[HSE06-D3(BJ)//r²SCAN+rVV10] amorphous SiO2 surface bearing 4.1 OH per square nanometre, etch step (*O)3Si(OH) + HF(g) + HF(g) → (*O)2SiF(OH) + *OH + HF(g) (HF breaking the Si-O back bond, with a second HF as the proton's relay), initial first coordination shell of one Si: four O neighbors at 1.60, 1.63, 1.64, 1.64 Å, in-plane cell area 1.45 nm² (remark: not checked against measurements; one patch of a glass that a learned potential made; one site of one small amorphous model; the surface is metastable, as it has a lower form): co-adsorption energy of both molecules before reaction (negative if bound) = -1.20 eV
[PBEsol on HSE06 geometries] baddeleyite (ZrO2), silver dopant on a zirconium site (AgZr), charge 0, spin 1/2, about C1 symmetry, nucleus: O with 1 Ag at 1.98 Å and 2 Zr at 2.10 to 2.15 Å, 2.77 Å from the atom with the most spin (remark: a lower, rearranged state exists): isotropic ¹⁷O hyperfine coupling a = -5.21 MHz, axial ¹⁷O hyperfine coupling b (A∥ = a + 2b) = -4.67 MHz, quadrupole coupling eQVzz/h of ¹⁷O = -6.62 MHz, net spin on the atom (in its Voronoi cell) = 0.028 electrons
[HSE06-D3(BJ)//r²SCAN+rVV10] (-111)-oriented HfF4 surface, reaction HfH3* + F* + H2(g) → HfH4* + HF(g) at a top Hf atom (originally bonded to 6 F), 1.78 nm² slab cell (remark: not checked against measurements): reaction energy of the ligand's uptake = 1.95 eV
[G0W0@ωB97X-D3(BJ)//ωB97X-D3(BJ)] gaseous Ru(MeCp)(dmpd), name: (2,4-dimethylpentadienyl)(methylcyclopentadienyl)ruthenium (remark: not checked against measurements): binding energy of occupied level 1 (counted from the highest, with levels of like energy grouped) = 7.2 eV, binding energy of occupied level 2 (counted from the highest, with levels of like energy grouped) = 7.2 eV, binding energy of occupied level 3 (counted from the highest, with levels of like energy grouped) = 8.0 eV, binding energy of occupied level 4 (counted from the highest, with levels of like energy grouped) = 8.1 eV, binding energy of occupied level 5 (counted from the highest, with levels of like energy grouped) = 8.3 eV, binding energy of occupied level 6 (counted from the highest, with levels of like energy grouped) = 9.6 eV
[TASK] N on C's site with added H near the interface of nitrided SiO2 on the polar faces of 4H-SiC, 1.4 Å into the 4H-SiC from interface 1 (4H-SiC Si face (0001), SiO2 nitrided) (remark: one site in one model; one charge is only metastable; the same calculation in HSE06 missed its lab check): transition level above valence band of 4H-SiC (-1/-2) = 3.44 eV
[r²SCAN+rVV10] rocksalt-structured ZnO with substitutional Y (12.5% of cation sites) and charge-compensating cation vacancies (6.25% of cation sites), relaxed lattice parameters and positions (zero stress), one Zn39Y6O48 SQS, no configurational averaging: effective coordination number of Zn = 5.6, mean bond length of Zn = 2.124 Å, effective coordination number of Y = 5.7, mean bond length of Y = 2.237 Å, effective coordination number of O = 5.3, mean bond length of O = 2.138 Å
[LDA + Kubo-Greenwood on PBEsol geometries] Ta [Im-3m], randomly placed W atoms on Ta sites, 6.0 per 100 lattice sites, atoms at rest, averaged over directions: residual resistivity = 3.2 μΩ cm, residual resistivity per defect concentration = 0.53 μΩ cm per % of sites
[r2SCAN] amorphous mixed oxide of indium, gallium and zinc in the atomic proportions 2:3:1, In atom (neighbours O at 2.09, 2.12, 2.12, 2.18 and 2.47 Å; nearest metal Ga at 3.00 Å; 5.31 Å from the defect) at an O vacancy holding one H (charge 0; as H on metal; the missing O was bonded to 1 In and 2 Ga; nearest metals Ga at 1.7 Å, In at 2.2 Å, Ga at 2.4 Å, Ga at 3.4 Å and Ga at 3.8 Å) (remark: a learned potential made the glass; this form is never the stable one in HSE06): net s spin on the atom (in its PAW sphere) = 0.027 electrons, net p spin on the atom (in its PAW sphere) = 0.026 electrons, net d spin on the atom (in its PAW sphere) = 0.014 electrons
[B2GP-PLYP-D3(BJ)//ωB97X-D3(BJ)] gas-phase dissociative ionization e⁻ + Te(NHMe)(NEtMe) → Te(NEtMe)⁺ + NHMe + 2 e⁻ (remark: not checked against measurements; a ground state's spin is unsure): thermochemical threshold energy at 0 K = 9.26 eV
[rev-vdW-DF2] cluster of 6 nickel atoms on an octahedrally coordinated (1T) PtSe2 monolayer, best structure from the search, no reaction with the substrate (remark: the same calculation in r2SCAN+rVV10 missed its lab check; a larger cell may hold a lower, longer shape; rests on an intact structure that is metastable against reacting with the surface; the program warned about an electronic state): binding energy per atom against free atoms (positive if bound) = 3.36 eV
[ωB97X-D3(BJ)] the gas-phase insertion Nb(CH3)3Cl2 + SiF2 → Nb(SiF2CH3)(CH3)2Cl2: Nb-C distance (broken bond, in the product) = 3.58 Å, Nb-C Mayer bond order (broken bond, in the product) = 0.03, Nb-Si distance (new bond in the product) = 2.54 Å, Nb-Si Mayer bond order (new bond in the product) = 0.95, Si-C distance (new bond in the product) = 1.86 Å, Si-C Mayer bond order (new bond in the product) = 1.15
[r2SCAN] Pd2Si [P-62m, hexagonal], germanium diffusing interstitially: Bader charge of Ge (at the transition state) = 0.39 e, magnetic moment of Ge (at the transition state) = 0 μB, relaxation volume (at the transition state) = 26.0 Å³, shortest Ge-Pd distance (at the transition state) = 2.44 Å, shortest Ge-Si distance (at the transition state) = 2.84 Å
[RPBE on r²SCAN geometries] Hf [P63/mmc, hexagonal], iridium diffusing interstitially (remark: not checked against measurements; a lower path may be missing): solution energy at the highest saddle (against bulk Ir) = 1.21 eV
[r²SCAN+rVV10//rev-vdW-DF2] reaction Al(N(CH3)2)2(dmap)* → Al(N(CH3)2)2* + dmap* on Al-terminated Ni2Al3(10-11), dmap: 1-dimethylamino-2-propoxide (remark: the same calculation in rev-vdW-DF2 missed its lab check; the barrier may be too low, as DFT didn't follow the whole path): activation barrier from the adsorbed reactant = 0.65 eV, energy of the transition state relative to the gas-phase reactant = -2.54 eV
[r²SCAN molecular dynamics] fluorinated m-HfO2(-111) (18.3 F/nm²), recoil ejection of HfF from the surface, kick 25° from the outward normal at a random open azimuth to the group HfF as a whole, which has 3 Hf-O and 4 Hf-F bonds to the surface and whose Hf lies 1.78 Å below the highest atom, 1.31 nm² cell at 0 K, one trajectory after a recoil of 13.0 eV (remark: may be off, as the trajectory didn't conserve energy well): angle of its flight from the normal (as the HfF4 comes clear) = 65 degrees, kinetic energy of its lateral motion (as the HfF4 comes clear) = 2.20 eV, kinetic energy of its rotation and vibration (as the HfF4 comes clear) = 1.17 eV, kinetic energy of the slab (as the HfF4 comes clear) = 2.47 eV, largest displacement in the slab (as the HfF4 comes clear) = 1.71 Å
[LAK on r²SCAN+rVV10 geometries] 2H-WSe2:V (P63/mmc, 12.5% W-site substitution, [V] = 2.0×10²¹ cm⁻³), bulk layered structure, periodically repeated neutral impurities, r2SCAN+rVV10 lattice of the pure host, spin-orbit coupling not included (remark: the same calculation in HSE06 missed its lab check): optical effective mass (undoped host with as many holes in rigid bands) = 0.881 m_e, unscreened plasma energy (undoped host with as many holes in rigid bands) = 1.78 eV
[r2SCAN] TiSi2 [Cmcm, orthorhombic], germanium dopant on a silicon site (GeSi), lowest-energy inequivalent site, rich limits bounded by the elemental phases or spontaneous vacancy formation, competing compounds not considered (remark: not checked against measurements): solution energy (Ti-rich, Ge from bulk Ge) = -0.38 eV, solution energy (Si-rich, Ge from bulk Ge) = 0.32 eV
[r²SCAN with semicore states] amorphous InZnO_x (In/Zn = 1/3), Zn atom (bonded to 4 O at 1.98 to 2.05 Å) (the higher in coupling of 2 such), quenched sample no. 7, free of defects (remark: such values missed their lab check; a learned potential made the glass): quadrupole coupling C_Q of ⁶⁷Zn = 32.1 MHz
[PBEsol] rocksalt-structured Zn0.67Mg0.33O with substitutional Sn (4.17% of cation sites) and charge-compensating cation vacancies (4.17% of cation sites), relaxed lattice parameters and positions (zero stress), one Zn28Mg16Sn2O48 SQS, no configurational averaging (remark: not checked against measurements): lattice constant a = 4.263 Å
[G0W0@ωB97X-D3(BJ)//ωB97X-D3(BJ)] gaseous CoCl2(OH2), name: aquadichlorocobalt (remark: not checked against measurements): binding energy of occupied level 7 (counted from the highest, with levels of like energy grouped) = 12.0 eV, binding energy of occupied level 8 (counted from the highest, with levels of like energy grouped) = 12.1 eV, binding energy of occupied level 9 (counted from the highest, with levels of like energy grouped) = 12.1 eV, binding energy of occupied level 10 (counted from the highest, with levels of like energy grouped) = 13.2 eV, binding energy of occupied level 11 (counted from the highest, with levels of like energy grouped) = 13.5 eV, binding energy of occupied level 12 (counted from the highest, with levels of like energy grouped) = 13.6 eV
[HISS] an Al vacancy near the interface of Si3N4 on the polar faces of Al0.25Ga0.75N, 5.8 Å into the Al0.25Ga0.75N from interface 1, the metal face, (0001), of Al0.25Ga0.75N against Si3N4, at a site bonded to 4 N (remark: one site in one model; the defect moves or rebonds away from this site; the same calculation in HSE06 missed its lab check): transition level above valence band of Al0.25Ga0.75N (+4/+3) = 0.53 eV, transition level above valence band of Al0.25Ga0.75N (+3/0) = 1.23 eV
[ωB97M-V//ωB97X-D3(BJ)] ligand-exchange pathway from MoO2I2 + Al(C2H5)3 to MoO2(C2H5)I + Al(C2H5)2I in the gas phase (remark: not checked against measurements): activation enthalpy at 298 K (from separated reactants, singlet path) = -36.0 kJ/mol
[r2SCAN] amorphous InGaO_x (In/Ga = 1/2), Ga atom (with a share of the trapped electrons; neighbours O at 1.88, 1.88 and 1.93 Å; nearest metal Ga at 2.78 Å; 1.5 Å from the defect) at an O vacancy (charge 0; the missing O was bonded to 2 In and 2 Ga; nearest metals Ga at 1.5 Å, In at 1.8 Å, In at 2.2 Å, Ga at 2.5 Å and Ga at 3.7 Å) (remark: such values missed their lab check; a learned potential made the glass): quadrupole coupling C_Q of ⁷¹Ga = 22.9 MHz, field-gradient asymmetry η = 0.39
[HSE06] zincblende InP [F-43m, cubic], carbon dopant on a phosphorus site complexed with antisite phosphorus on the indium sublattice (CP–PIn), charge 0, spin 1/2, about Cs symmetry, nucleus: P with 1 C at 1.79 Å and 2 P at 2.37 to 2.38 Å, part of the defect, 2.6 Å from the atom with the most spin (remark: the isotropic part lacks core polarization): isotropic ³¹P hyperfine coupling a = 2305 MHz, axial ³¹P hyperfine coupling b (A∥ = a + 2b) = 42.0 MHz